Relaxed structures from a DFT study of an adlayer of NH on Al/Cu-terminated θ-CuAl2(101)

They can include metastable forms and reference structures, such as a clean host or a free molecule. Learned potentials proposed many of the starting structures, and made any amorphous part.

A slab (Al48Cu24H9N9), relaxed in rev-vdW-DF2 with the first 30 atoms held:
90
Lattice="12.0884 0 0 -3.0221 11.6434 0 0 0 22.5" pbc="T T F"
Al 3.979 2.763 6
Al 10.023 2.763 6
Al 0.957 6.644 6
Al 7.001 6.644 6
Al -2.065 10.525 6
Al 3.979 10.525 6
Cu 0 1.254 6.348
Cu 6.044 1.254 6.348
Cu 3.022 5.135 6.348
Cu 9.066 5.135 6.348
Cu 0 9.016 6.348
Cu 6.044 9.016 6.348
Al 0.957 3.626 6.696
Al 7.001 3.626 6.696
Al 3.979 7.507 6.696
Al 10.023 7.507 6.696
Al 0.957 11.388 6.696
Al 7.001 11.388 6.696
Al 2.065 1.235 7.896
Al 8.11 1.235 7.896
Al -0.957 5.116 7.896
Al 5.088 5.116 7.896
Al 2.065 8.997 7.896
Al 8.11 8.997 7.896
Cu 3.022 3.607 8.244
Cu 9.066 3.607 8.244
Cu 0 7.488 8.244
Cu 6.044 7.488 8.244
Cu 3.022 11.369 8.244
Cu 9.066 11.369 8.244
Al 5.078 2.093 8.526
Al 11.134 2.079 8.553
Al 8.084 5.947 8.589
Al 2.051 5.963 8.583
Al -0.995 9.849 8.61
Al 5.07 9.846 8.587
Al 0.958 3.556 9.723
Al 0.989 11.339 9.724
Al 7.023 11.351 9.707
Al 7.01 3.546 9.77
Al 4.001 7.436 9.787
Al 10.028 7.421 9.763
Cu 9.066 2.036 10.107
Cu 2.982 2.06 10.093
Cu 2.994 9.782 10.134
Cu -0.039 5.85 10.159
Cu 6.024 5.913 10.158
Cu 9.014 9.821 10.189
Al 1.023 0.428 10.401
Al 7.04 0.457 10.412
Al 3.903 4.382 10.502
Al 9.978 4.25 10.579
Al 0.932 8.209 10.589
Al 6.938 8.346 10.655
Al 5.014 1.923 11.437
Al 11.102 1.784 11.679
Cu 3.104 0.498 11.966
Cu 8.89 0.561 12.006
Cu 0.032 4.028 12.002
Cu 6.042 4.123 11.99
Cu 3.095 8.124 11.978
Cu 9.177 8.096 11.954
Al 1.649 6.036 12.119
Al 7.69 6.08 12.092
N 0.23 9.014 12.24
Al -1.297 10.131 12.235
Al 4.619 10.115 12.182
N 3.231 5.001 12.255
N 9.233 4.989 12.261
Al -1.397 6.229 12.328
Al 1.571 2.227 12.363
Al 4.64 6.312 12.366
N 6.313 9.241 12.354
Al 1.63 10.358 12.369
Al 7.896 10.364 12.503
Al 7.338 2.193 12.551
H 3.216 4.184 12.885
H 9.162 4.182 12.899
N 10.616 0.482 12.992
H 0.218 8.278 12.961
H 6.277 8.503 13.078
N 0.159 5.751 13.263
N 6.215 5.798 13.257
N 9.377 9.589 13.339
N 3.151 9.765 13.291
H 10.56 0.742 13.981
H 0.201 5.521 14.261
H 6.269 5.556 14.252
H 9.458 9.34 14.328
H 3.177 9.567 14.294

A slab (Al48Cu24H9N9), relaxed in rev-vdW-DF2 with the first 30 atoms held:
90
Lattice="12.0884 0 0 -3.0221 11.6434 0 0 0 22.5" pbc="T T F"
Al 3.979 2.763 6
Al 10.023 2.763 6
Al 0.957 6.644 6
Al 7.001 6.644 6
Al -2.065 10.525 6
Al 3.979 10.525 6
Cu 0 1.254 6.348
Cu 6.044 1.254 6.348
Cu 3.022 5.135 6.348
Cu 9.066 5.135 6.348
Cu 0 9.016 6.348
Cu 6.044 9.016 6.348
Al 0.957 3.626 6.696
Al 7.001 3.626 6.696
Al 3.979 7.507 6.696
Al 10.023 7.507 6.696
Al 0.957 11.388 6.696
Al 7.001 11.388 6.696
Al 2.065 1.235 7.896
Al 8.11 1.235 7.896
Al -0.957 5.116 7.896
Al 5.088 5.116 7.896
Al 2.065 8.997 7.896
Al 8.11 8.997 7.896
Cu 3.022 3.607 8.244
Cu 9.066 3.607 8.244
Cu 0 7.488 8.244
Cu 6.044 7.488 8.244
Cu 3.022 11.369 8.244
Cu 9.066 11.369 8.244
Al 5.104 2.084 8.611
Al 11.137 2.074 8.594
Al 2.086 5.993 8.573
Al 8.107 5.979 8.569
Al -0.997 9.802 8.565
Al 5.092 9.868 8.561
Al 4.022 7.478 9.735
Al 0.889 11.326 9.676
Al 1.062 3.606 9.833
Al 10.052 7.412 9.794
Al 6.996 11.36 9.806
Al 7.061 3.582 9.884
Cu 2.983 9.835 10.11
Cu 2.985 1.999 10.174
Cu 9.028 2.042 10.215
Cu 0.075 5.946 10.18
Cu 6.111 5.92 10.202
Cu 9.071 9.842 10.178
Al 10.367 4.155 10.319
Al 1 8.305 10.335
Al 4.217 4.175 10.377
Al 7.071 8.218 10.41
Al 0.89 0.507 10.503
Al 6.895 0.608 10.628
Al 5.083 9.776 11.46
Al -0.909 9.562 11.723
Cu 2.948 0.385 11.976
Cu 9.104 8.24 11.994
Cu 3.097 8.402 12.007
Cu 9.053 0.331 12.09
Cu 0.036 4.34 12.062
Cu 5.98 4.266 12.1
Al 10.818 2.219 12.175
N 5.823 0.714 12.332
N 0.279 1.149 12.255
Al 4.533 6.347 12.264
Al 1.261 6.472 12.348
Al 2.042 10.579 12.293
Al 4.693 2.269 12.352
Al 1.609 2.568 12.409
Al 7.522 10.004 12.411
Al 8.272 3.383 12.456
Al 10.327 6.221 12.48
Al 7.522 6.407 12.498
H 0.24 0.345 12.899
N 0.287 10.35 12.977
H 6.555 0.821 13.056
N 8.852 5.122 13.091
N 2.919 6.711 13.121
N 3.119 2.018 13.344
N 9.289 2.009 13.271
N -0.172 6.005 13.412
N 5.95 6.059 13.395
H 0.074 10.426 13.978
H 8.878 5.093 14.123
H 2.96 6.826 14.139
H 3.107 1.741 14.33
H 9.338 1.867 14.286
H -0.129 5.785 14.41
H 5.848 5.884 14.397

A slab (Al48Cu24H9N9), relaxed in rev-vdW-DF2 with the first 30 atoms held:
90
Lattice="12.0884 0 0 -3.0221 11.6434 0 0 0 22.5" pbc="T T F"
Al 3.979 2.763 6
Al 10.023 2.763 6
Al 0.957 6.644 6
Al 7.001 6.644 6
Al -2.065 10.525 6
Al 3.979 10.525 6
Cu 0 1.254 6.348
Cu 6.044 1.254 6.348
Cu 3.022 5.135 6.348
Cu 9.066 5.135 6.348
Cu 0 9.016 6.348
Cu 6.044 9.016 6.348
Al 0.957 3.626 6.696
Al 7.001 3.626 6.696
Al 3.979 7.507 6.696
Al 10.023 7.507 6.696
Al 0.957 11.388 6.696
Al 7.001 11.388 6.696
Al 2.065 1.235 7.896
Al 8.11 1.235 7.896
Al -0.957 5.116 7.896
Al 5.088 5.116 7.896
Al 2.065 8.997 7.896
Al 8.11 8.997 7.896
Cu 3.022 3.607 8.244
Cu 9.066 3.607 8.244
Cu 0 7.488 8.244
Cu 6.044 7.488 8.244
Cu 3.022 11.369 8.244
Cu 9.066 11.369 8.244
Al 5.07 2.058 8.589
Al 11.14 2.112 8.603
Al 2.052 5.973 8.592
Al 8.1 5.973 8.565
Al -0.986 9.819 8.554
Al 5.087 9.86 8.555
Al 4.014 7.453 9.723
Al 10.021 7.486 9.697
Al 0.894 11.308 9.683
Al 1.024 3.603 9.811
Al 7 3.558 9.759
Al 6.999 11.371 9.775
Cu 2.987 9.809 10.103
Cu 2.989 1.995 10.166
Cu 9.032 2.044 10.17
Cu -0.031 5.94 10.174
Cu 6.095 5.907 10.174
Cu 9.079 9.87 10.165
Al 4.2 4.177 10.378
Al 7.079 8.229 10.412
Al 1.019 8.252 10.359
Al 0.876 0.543 10.488
Al 6.894 0.579 10.611
Al 10.084 4.332 10.581
Al 5.077 9.756 11.464
Al -0.902 9.566 11.704
Cu 2.947 0.384 11.966
Cu 0.085 4.325 12.025
Cu 9.087 8.32 12.012
Cu 3.112 8.364 12.006
Cu 9.034 0.337 12.051
Al 10.815 2.211 12.137
Cu 5.981 4.241 12.078
N 5.817 0.685 12.316
N 0.287 1.157 12.258
Al 4.699 2.25 12.339
Al 8.122 3.143 12.29
N 9.095 4.956 12.31
Al 7.704 6.316 12.286
Al 1.417 6.351 12.317
Al 4.726 6.431 12.289
Al -1.499 6.549 12.281
Al 2.039 10.544 12.284
Al 1.624 2.567 12.419
Al 7.511 10.061 12.399
H 0.249 0.346 12.893
H 6.54 0.775 13.05
N 0.284 10.351 12.964
N 3.066 6.647 13.117
H 9.56 4.698 13.199
N 3.134 2.003 13.343
N 9.288 2.02 13.258
N 6.195 6.004 13.329
N -0.089 6.035 13.363
H 0.068 10.415 13.964
H 3.064 6.766 14.137
H 3.124 1.71 14.325
H 9.297 1.865 14.27
H 6.162 5.852 14.339
H -0.106 5.894 14.376

A slab (Al48Cu24H9N9), relaxed in rev-vdW-DF2 with the first 30 atoms held:
90
Lattice="12.0884 0 0 -3.0221 11.6434 0 0 0 22.5" pbc="T T F"
Al 3.979 2.763 6
Al 10.023 2.763 6
Al 0.957 6.644 6
Al 7.001 6.644 6
Al -2.065 10.525 6
Al 3.979 10.525 6
Cu 0 1.254 6.348
Cu 6.044 1.254 6.348
Cu 3.022 5.135 6.348
Cu 9.066 5.135 6.348
Cu 0 9.016 6.348
Cu 6.044 9.016 6.348
Al 0.957 3.626 6.696
Al 7.001 3.626 6.696
Al 3.979 7.507 6.696
Al 10.023 7.507 6.696
Al 0.957 11.388 6.696
Al 7.001 11.388 6.696
Al 2.065 1.235 7.896
Al 8.11 1.235 7.896
Al -0.957 5.116 7.896
Al 5.088 5.116 7.896
Al 2.065 8.997 7.896
Al 8.11 8.997 7.896
Cu 3.022 3.607 8.244
Cu 9.066 3.607 8.244
Cu 0 7.488 8.244
Cu 6.044 7.488 8.244
Cu 3.022 11.369 8.244
Cu 9.066 11.369 8.244
Al 5.07 2.077 8.554
Al 11.132 2.087 8.584
Al 2.05 5.928 8.586
Al 8.099 5.971 8.597
Al -0.975 9.848 8.59
Al 5.093 9.872 8.588
Al 6.979 3.578 9.741
Al 0.988 11.338 9.714
Al 0.965 3.56 9.762
Al 4.021 7.455 9.776
Al 10.075 7.454 9.809
Al 7.037 11.381 9.763
Cu 2.998 2.005 10.1
Cu 8.988 2.088 10.123
Cu 3.05 9.805 10.141
Cu -0.041 5.857 10.178
Cu 6 5.895 10.154
Cu 9.027 9.784 10.168
Al 1.21 8.041 10.345
Al 0.975 0.427 10.399
Al 6.908 0.529 10.435
Al 3.907 4.315 10.552
Al 9.96 4.371 10.556
Al 6.953 8.25 10.611
Al 11.095 1.921 11.584
Cu 2.999 0.32 11.941
Cu 9.076 0.584 11.986
Al 4.757 2.05 11.966
Cu 0.024 4.106 12.045
Cu 6.079 4.134 11.986
Cu 3.046 8.148 12.01
Cu 9.101 8.127 11.995
Al 7.693 6.082 12.145
Al 1.665 2.393 12.249
Al 1.624 6.127 12.217
N 6.175 9.055 12.229
Al 4.674 10.208 12.203
N 3.176 5.038 12.258
N 9.265 5.027 12.277
Al 4.614 6.312 12.325
Al -1.612 10.053 12.303
Al 1.74 10.228 12.28
Al -1.413 6.351 12.423
Al 7.543 10.408 12.398
Al 7.408 2.189 12.454
H 3.216 4.248 12.921
H 9.224 4.204 12.899
H 6.175 8.336 12.966
N 0.063 10.219 13.068
N 3.248 2.021 13.188
N 0.137 5.761 13.31
N 6.174 5.828 13.262
N 3.222 9.816 13.307
N 8.999 9.854 13.389
H 0.042 10.379 14.084
H 3.311 1.82 14.192
H 0.182 5.549 14.311
H 6.201 5.595 14.26
H 3.228 9.639 14.314
H 8.992 9.65 14.39

A slab (Al48Cu24H12N12), relaxed in rev-vdW-DF2 with the first 30 atoms held:
96
Lattice="12.0884 0 0 -3.0221 11.6434 0 0 0 22.5" pbc="T T F"
Al 3.979 2.763 6
Al 10.023 2.763 6
Al 0.957 6.644 6
Al 7.001 6.644 6
Al -2.065 10.525 6
Al 3.979 10.525 6
Cu 0 1.254 6.348
Cu 6.044 1.254 6.348
Cu 3.022 5.135 6.348
Cu 9.066 5.135 6.348
Cu 0 9.016 6.348
Cu 6.044 9.016 6.348
Al 0.957 3.626 6.696
Al 7.001 3.626 6.696
Al 3.979 7.507 6.696
Al 10.023 7.507 6.696
Al 0.957 11.388 6.696
Al 7.001 11.388 6.696
Al 2.065 1.235 7.896
Al 8.11 1.235 7.896
Al -0.957 5.116 7.896
Al 5.088 5.116 7.896
Al 2.065 8.997 7.896
Al 8.11 8.997 7.896
Cu 3.022 3.607 8.244
Cu 9.066 3.607 8.244
Cu 0 7.488 8.244
Cu 6.044 7.488 8.244
Cu 3.022 11.369 8.244
Cu 9.066 11.369 8.244
Al 5.058 2.035 8.578
Al 11.154 2.109 8.583
Al 2.056 5.977 8.585
Al 8.133 5.98 8.559
Al -0.986 9.836 8.554
Al 5.085 9.868 8.582
Al 6.996 3.571 9.698
Al 3.98 7.465 9.748
Al 10.04 7.493 9.704
Al 0.914 11.285 9.699
Al 1.026 3.608 9.772
Al 7.003 11.383 9.758
Cu 9.012 2.04 10.121
Cu 6.071 5.907 10.143
Cu 9.04 9.82 10.14
Cu 2.974 1.978 10.155
Cu -0.032 5.952 10.168
Cu 3.008 9.8 10.177
Al 4.216 4.124 10.319
Al 0.991 8.272 10.389
Al 0.89 0.484 10.491
Al 10.084 4.271 10.515
Al 6.976 8.233 10.502
Al 6.847 0.524 10.666
Cu 0.042 4.279 11.944
Cu 9.089 8.124 11.914
Cu 2.936 0.399 11.974
Cu 9.026 0.452 11.965
Cu 6.011 4.161 11.99
Cu 2.962 8.17 12.01
Al 10.824 2.191 12.124
N 0.297 1.161 12.249
Al 7.68 6.121 12.162
N 6.251 8.907 12.198
Al -1.358 9.834 12.194
Al 4.767 10.027 12.16
N 5.695 0.738 12.298
Al 4.615 2.295 12.327
Al 8.109 3.052 12.252
N 9.111 4.845 12.274
Al 1.349 6.246 12.309
Al 4.636 6.164 12.254
Al -1.541 6.373 12.265
Al 7.612 10.266 12.293
Al 1.611 2.577 12.368
Al 1.981 10.568 12.471
H 0.294 0.383 12.928
H 6.245 8.14 12.886
H 6.393 0.837 13.058
N 3.013 6.399 13.096
N 0.207 10.381 13.079
H 9.538 4.535 13.166
N 9.322 2.055 13.278
N 6.179 5.978 13.283
N 9.156 9.864 13.271
N 3.082 2.086 13.366
N -0.139 5.929 13.377
N 3.369 9.703 13.354
H 3.021 6.547 14.113
H 0.061 10.585 14.078
H 9.306 1.833 14.275
H 6.17 5.756 14.282
H 3.409 9.414 14.333
H 9.145 9.601 14.262
H 3.068 1.856 14.364
H -0.151 5.722 14.378

A slab (Al48Cu24H12N12), relaxed in rev-vdW-DF2 with the first 30 atoms held:
96
Lattice="12.0884 0 0 -3.0221 11.6434 0 0 0 22.5" pbc="T T F"
Al 3.979 2.763 6
Al 10.023 2.763 6
Al 0.957 6.644 6
Al 7.001 6.644 6
Al -2.065 10.525 6
Al 3.979 10.525 6
Cu 0 1.254 6.348
Cu 6.044 1.254 6.348
Cu 3.022 5.135 6.348
Cu 9.066 5.135 6.348
Cu 0 9.016 6.348
Cu 6.044 9.016 6.348
Al 0.957 3.626 6.696
Al 7.001 3.626 6.696
Al 3.979 7.507 6.696
Al 10.023 7.507 6.696
Al 0.957 11.388 6.696
Al 7.001 11.388 6.696
Al 2.065 1.235 7.896
Al 8.11 1.235 7.896
Al -0.957 5.116 7.896
Al 5.088 5.116 7.896
Al 2.065 8.997 7.896
Al 8.11 8.997 7.896
Cu 3.022 3.607 8.244
Cu 9.066 3.607 8.244
Cu 0 7.488 8.244
Cu 6.044 7.488 8.244
Cu 3.022 11.369 8.244
Cu 9.066 11.369 8.244
Al 5.052 2.058 8.569
Al 11.145 2.122 8.586
Al 8.076 5.929 8.57
Al 2.067 5.979 8.584
Al -0.989 9.824 8.557
Al 5.094 9.877 8.572
Al 10.005 7.43 9.649
Al 6.974 3.528 9.712
Al 0.912 11.303 9.669
Al 7.018 11.361 9.746
Al 0.98 3.619 9.779
Al 3.996 7.491 9.756
Cu 2.968 1.999 10.136
Cu 9.057 2.064 10.116
Cu -0.02 5.946 10.134
Cu 6.013 5.874 10.127
Cu 3.023 9.844 10.128
Cu 9.074 9.776 10.149
Al 1.018 8.281 10.409
Al 0.883 0.438 10.48
Al 3.937 4.293 10.522
Al 7.048 8.164 10.517
Al 6.865 0.553 10.644
Al 9.971 4.442 10.577
Cu 2.934 0.36 11.915
Cu 9.044 0.435 11.915
Cu 6.029 4.147 11.938
Cu 9.163 8.037 11.94
Cu 3.018 8.206 11.937
Cu -0.032 4.356 11.996
Al 10.824 2.241 12.117
Al 1.735 6.173 12.101
Al 4.8 9.997 12.097
N 0.267 1.15 12.205
Al 4.64 2.23 12.22
N 8.932 4.7 12.238
N 3.227 5.06 12.207
Al 7.684 6.1 12.163
N 6.315 8.909 12.191
N 5.714 0.679 12.28
Al 1.568 2.549 12.285
Al 8.092 2.979 12.347
Al 4.624 6.361 12.251
Al -0.893 6.938 12.279
Al 7.673 10.256 12.254
Al -1.347 9.783 12.353
Al 1.995 10.523 12.475
H 0.261 0.393 12.91
H 3.229 4.319 12.923
H 6.312 8.176 12.915
H 9.616 4.814 13.003
H 6.393 0.804 13.053
N 0.233 10.439 13.137
N 9.35 1.946 13.279
N 3.082 2.134 13.285
N 6.139 5.931 13.252
N 0.302 5.952 13.301
N 3.415 9.669 13.33
N 9.143 9.971 13.35
H 0.117 10.75 14.112
H 6.136 5.688 14.246
H 9.379 1.691 14.268
H 3.061 1.877 14.277
H 0.327 5.818 14.314
H 3.482 9.342 14.294
H 9.068 9.715 14.339

A slab (Al48Cu24H12N12), relaxed in rev-vdW-DF2 with the first 30 atoms held:
96
Lattice="12.0884 0 0 -3.0221 11.6434 0 0 0 22.5" pbc="T T F"
Al 3.979 2.763 6
Al 10.023 2.763 6
Al 0.957 6.644 6
Al 7.001 6.644 6
Al -2.065 10.525 6
Al 3.979 10.525 6
Cu 0 1.254 6.348
Cu 6.044 1.254 6.348
Cu 3.022 5.135 6.348
Cu 9.066 5.135 6.348
Cu 0 9.016 6.348
Cu 6.044 9.016 6.348
Al 0.957 3.626 6.696
Al 7.001 3.626 6.696
Al 3.979 7.507 6.696
Al 10.023 7.507 6.696
Al 0.957 11.388 6.696
Al 7.001 11.388 6.696
Al 2.065 1.235 7.896
Al 8.11 1.235 7.896
Al -0.957 5.116 7.896
Al 5.088 5.116 7.896
Al 2.065 8.997 7.896
Al 8.11 8.997 7.896
Cu 3.022 3.607 8.244
Cu 9.066 3.607 8.244
Cu 0 7.488 8.244
Cu 6.044 7.488 8.244
Cu 3.022 11.369 8.244
Cu 9.066 11.369 8.244
Al 5.09 2.07 8.558
Al 11.146 2.119 8.596
Al 2.036 5.928 8.573
Al 8.16 6.013 8.563
Al -0.979 9.833 8.584
Al 5.101 9.862 8.555
Al 7.029 3.606 9.727
Al 3.996 7.439 9.714
Al 0.955 11.302 9.743
Al 7.033 11.385 9.724
Al 0.999 3.568 9.79
Al 10.082 7.482 9.808
Cu 6.075 5.94 10.118
Cu 3.024 9.762 10.137
Cu 3.034 1.993 10.179
Cu 9.022 2.066 10.162
Cu -0.06 5.851 10.234
Cu 9.01 9.822 10.186
Al 1.092 0.377 10.348
Al 4.195 4.188 10.313
Al 1.161 8.02 10.315
Al 6.915 0.448 10.541
Al 6.939 8.27 10.544
Al 9.958 4.35 10.555
Cu 9.044 0.364 11.882
Cu 6.036 4.247 11.933
Cu 2.999 0.338 12.02
Cu 0.031 4.216 12.039
Cu 3.02 8.048 11.977
Cu 9.069 8.175 11.955
Al 7.698 6.131 12.106
Al 4.646 10 12.128
N 6.103 1.124 12.219
Al 4.65 2.312 12.23
N 9.213 5.028 12.247
N 6.156 8.909 12.241
Al 10.537 2.126 12.301
Al 1.704 2.421 12.348
Al 7.505 2.424 12.338
Al 4.653 6.158 12.282
Al 1.616 10.02 12.265
Al 1.369 6.215 12.375
Al -1.551 6.397 12.417
Al -1.655 10.094 12.352
Al 7.506 10.274 12.406
H 6.126 0.343 12.89
H 9.173 4.265 12.94
H 6.185 8.124 12.91
N 0.014 10.247 13.143
N 0.042 2.489 13.165
N 3.042 6.328 13.161
N 6.225 5.954 13.269
N 3.169 9.795 13.272
N 3.2 2.034 13.355
N 9.001 2.114 13.379
N 8.966 9.839 13.439
N -0.091 5.967 13.457
H -0.01 2.667 14.175
H 3.055 6.513 14.171
H 0.021 10.409 14.157
H 6.243 5.699 14.26
H 3.176 9.592 14.277
H 3.2 1.845 14.361
H 8.982 1.827 14.361
H 8.967 9.566 14.423
H -0.094 5.791 14.465

A slab (Al48Cu24H12N12), relaxed in rev-vdW-DF2 with the first 30 atoms held:
96
Lattice="12.0884 0 0 -3.0221 11.6434 0 0 0 22.5" pbc="T T F"
Al 3.979 2.763 6
Al 10.023 2.763 6
Al 0.957 6.644 6
Al 7.001 6.644 6
Al -2.065 10.525 6
Al 3.979 10.525 6
Cu 0 1.254 6.348
Cu 6.044 1.254 6.348
Cu 3.022 5.135 6.348
Cu 9.066 5.135 6.348
Cu 0 9.016 6.348
Cu 6.044 9.016 6.348
Al 0.957 3.626 6.696
Al 7.001 3.626 6.696
Al 3.979 7.507 6.696
Al 10.023 7.507 6.696
Al 0.957 11.388 6.696
Al 7.001 11.388 6.696
Al 2.065 1.235 7.896
Al 8.11 1.235 7.896
Al -0.957 5.116 7.896
Al 5.088 5.116 7.896
Al 2.065 8.997 7.896
Al 8.11 8.997 7.896
Cu 3.022 3.607 8.244
Cu 9.066 3.607 8.244
Cu 0 7.488 8.244
Cu 6.044 7.488 8.244
Cu 3.022 11.369 8.244
Cu 9.066 11.369 8.244
Al 8.141 5.992 8.531
Al -1.003 9.817 8.537
Al 5.059 2.073 8.592
Al 11.12 2.085 8.598
Al 2.101 6.015 8.559
Al 5.119 9.883 8.587
Al 7.051 3.607 9.699
Al 0.877 11.323 9.652
Al 1.018 3.621 9.787
Al 4.019 7.443 9.77
Al 10.056 7.403 9.766
Al 6.988 11.421 9.809
Cu 2.95 1.996 10.148
Cu 2.982 9.777 10.079
Cu 6.117 5.923 10.19
Cu 0.109 5.985 10.158
Cu 9.069 9.789 10.151
Cu 8.966 2.132 10.269
Al 10.28 4.239 10.325
Al 3.981 4.258 10.386
Al 0.792 8.433 10.403
Al 0.892 0.468 10.539
Al 7.103 8.156 10.47
Al 6.812 0.695 10.629
Al 4.873 9.986 11.646
Cu 5.89 4.167 11.773
Cu 9.149 7.99 11.946
Cu 2.98 0.443 11.969
Cu 9.017 0.453 12.031
Cu 0.028 4.351 11.99
Cu 2.983 8.351 11.977
N 6.33 8.922 12.08
Al 10.831 2.254 12.175
Al -1.322 9.83 12.168
N 5.732 0.607 12.323
N 0.307 1.217 12.268
Al 1.667 2.62 12.34
Al 4.467 6.247 12.349
Al 7.689 10.234 12.266
Al 1.923 10.489 12.281
Al 1.153 6.505 12.373
Al 7.429 6.129 12.456
Al 10.191 5.933 12.553
Al 4.834 2.221 12.74
Al 8.136 3.13 12.811
H 6.148 8.194 12.801
H 0.31 0.459 12.967
H 6.496 0.594 13.025
N 2.833 6.693 13.14
N 0.212 10.431 13.081
N 8.71 4.916 13.258
N 9.205 9.751 13.256
N 9.441 1.931 13.396
N 3.114 2.108 13.41
N -0.26 5.94 13.436
N 6.348 3.087 13.455
N 5.913 6.432 13.476
H 2.86 6.875 14.15
H 0.114 10.646 14.082
H 6.195 3.8 14.178
H 8.674 5.007 14.287
H 9.203 9.525 14.256
H 9.565 1.645 14.371
H 2.952 1.806 14.378
H -0.157 5.652 14.413
H 5.829 6.441 14.496

A slab (Al48Cu24H15N15), relaxed in rev-vdW-DF2 with the first 30 atoms held:
102
Lattice="12.0884 0 0 -3.0221 11.6434 0 0 0 22.5" pbc="T T F"
Al 3.979 2.763 6
Al 10.023 2.763 6
Al 0.957 6.644 6
Al 7.001 6.644 6
Al -2.065 10.525 6
Al 3.979 10.525 6
Cu 0 1.254 6.348
Cu 6.044 1.254 6.348
Cu 3.022 5.135 6.348
Cu 9.066 5.135 6.348
Cu 0 9.016 6.348
Cu 6.044 9.016 6.348
Al 0.957 3.626 6.696
Al 7.001 3.626 6.696
Al 3.979 7.507 6.696
Al 10.023 7.507 6.696
Al 0.957 11.388 6.696
Al 7.001 11.388 6.696
Al 2.065 1.235 7.896
Al 8.11 1.235 7.896
Al -0.957 5.116 7.896
Al 5.088 5.116 7.896
Al 2.065 8.997 7.896
Al 8.11 8.997 7.896
Cu 3.022 3.607 8.244
Cu 9.066 3.607 8.244
Cu 0 7.488 8.244
Cu 6.044 7.488 8.244
Cu 3.022 11.369 8.244
Cu 9.066 11.369 8.244
Al 5.043 2.082 8.604
Al 11.089 2.082 8.597
Al 2.048 5.936 8.573
Al 8.049 5.923 8.578
Al -0.978 9.834 8.566
Al 5.07 9.848 8.567
Al 9.997 7.389 9.642
Al 0.937 3.552 9.714
Al 6.973 3.579 9.736
Al 3.979 7.432 9.738
Al 0.907 11.32 9.683
Al 6.964 11.335 9.692
Cu -0.032 5.881 10.101
Cu 3.047 9.808 10.114
Cu 9.083 9.769 10.075
Cu 2.957 2.046 10.173
Cu 8.991 2.069 10.16
Cu 5.995 5.943 10.184
Al 1 0.502 10.416
Al 1.198 8.094 10.386
Al 6.981 0.566 10.476
Al 3.98 4.353 10.549
Al 7.095 8.247 10.534
Al 10.102 4.268 10.566
Cu 9.271 8.156 11.912
Cu 9.152 0.488 11.969
Cu 2.988 0.55 12.034
Cu 6.051 4.471 12.045
Cu 3.033 8.364 12.011
N 0.06 0.724 12.074
N 5.883 0.706 12.06
Cu -0.006 4.553 12.083
Al 8.04 6.153 12.123
Al 4.963 10.101 12.108
N 9.112 4.621 12.239
N 2.915 4.688 12.153
Al -0.676 7.113 12.155
N 6.074 8.598 12.177
Al 8.15 10.739 12.201
Al -1.138 9.79 12.355
Al 2.055 10.651 12.387
Al 11.17 2.237 12.528
Al 5.071 2.291 12.547
Al 8.276 2.925 12.536
Al 2.148 2.992 12.49
Al 5.218 6.941 12.545
Al 2.04 6.259 12.642
H 0.747 0.685 12.847
H 6.601 0.677 12.808
H 3.654 4.728 12.88
H 6.778 8.691 12.93
H 9.8 4.809 12.988
N 0.348 10.565 13.163
N 6.616 6.035 13.332
N 9.286 9.784 13.315
N 3.515 9.956 13.299
N 9.576 1.927 13.418
N 3.463 2.084 13.426
N 6.594 3.024 13.361
N 0.497 3.104 13.373
N 0.356 6.198 13.396
N 3.564 6.993 13.437
H 0.274 10.817 14.157
H 0.466 3.543 14.296
H 6.558 3.482 14.276
H 6.668 5.668 14.283
H 3.532 7.538 14.302
H 9.192 9.512 14.296
H 3.552 9.605 14.257
H 9.518 1.582 14.378
H 3.382 1.778 14.399
H 0.146 6.043 14.386
